Simulation summary

Li4CaSb2 (10-11) in R-3m (d_slab = 7.9 Å) was studied in HISS+SOC, where its ionization energy equals 2.8 eV.
Within r2SCAN, W2Cr4GeSi in P4/mmm is found to have a lattice constant a of 4.347 Å, a lattice constant c of 5.572 Å, a density of 10.67 g/cm³, a mean distance to the nearest neighbour of 2.571 Å and a mean distance from Cr to its 14 nearest neighbours of 2.751 Å.
The neutral Se_Te defect in ordered Rb2Se0.5Te0.5 in R-3m (24-atom simulation cell) was studied in evGW0@r2SCAN, where its calculated widest gap near the Fermi level equals 3.361 eV and its calculated gap between filled and empty levels equals 3.361 eV.
Ge substituting for As (site 2 of 4) in BaIn2As2 in P2/m (1 in 16) was studied in HSE06, where its substitution energy equals 1.5 eV.
AgGa2AsSe2 (100) in I-4m2 (d_slab = 10.0 Å) was studied in WC (remark: doubtful: it includes the strain energy of another functional's geometry), where its surface energy equals 0.5 J/m².
Within PBEsol, CaLa2As2 (100) in P4/mbm (d_slab = 12.0 Å) is found to have a density of states within about 0.2 eV of the Fermi level of 0.840 states/eV per atom.
Within HSE06, Zr2Ni2In (100) in Cmmm (d_slab = 7.8 Å) (remark: doubtful: it includes the strain energy of another functional's geometry) is found to have a surface energy of 1.9 J/m².
Within PET-OMat-S (machine-learned potential), a neutral P interstitial in InGa4P3As2 in I-4m2 (30-atom cell, from the pure elements) is found to have a formation energy of 2.7 eV.
MnRuCoGa (110) in F-43m (d_slab = 4.1 Å) was studied in PET-OMat-S (machine-learned potential), where its surface energy equals 2.0 J/m².
The (100) surface of Cu5Ge in C2/m (11.4 Å film) was studied in SG4, where its density of states within about 0.2 eV of the Fermi level equals 0.314 states/eV per atom.
Within r2SCAN, Cd substituting for Mg in BaCaMgAu2 in I-4m2 (1 in 5) is found to have a lattice constant a of 4.607 Å, a lattice constant c of 13.20 Å, a mean distance from the doped site to its 8 nearest neighbours of 3.137 Å and a change in volume per atom of -0.118 %.
Cs2PtF4Cl2 in I4/mmm was studied in LDA, where its calculated band gap equals 2.0 eV.
Within r2SCAN, CaNiGa4 (001) in Pmma (d_slab = 6.8 Å) is found to have a mean distance to the nearest neighbour of 2.576 Å, a distance between the film's outermost nuclei of 5.320 Å and a shortest distance between two atoms of 2.327 Å.
KRb3Cu2Au2Cl4Br8 in P-4m2 was studied in r2SCAN (remark: doubtful: two programs disagree under PBEsol), where its calculated band gap equals 0.4 eV.
The Te_S defect in a sheet of HfS2 (1 out of 24) was studied in HSE06, where its ionization energy equals 6.8 eV.
Within rVV10, the neutral Se_i defect in HfTiSe3Te in P21/m (24-atom simulation cell, with respect to the elemental phases) is found to have a formation energy of 1.5 eV.